| Compound | Space group | Theory | Remark | Heat of formation [eV/atom] |
|---|---|---|---|---|
| HfSnO4 | No. 115 | GGA-PBEsol | - | -2.57 |
| AuAg9In2 | No. 65 | r2SCAN+rVV10 | doubtful: it includes the strain energy of another functional's geometry | -0.05 |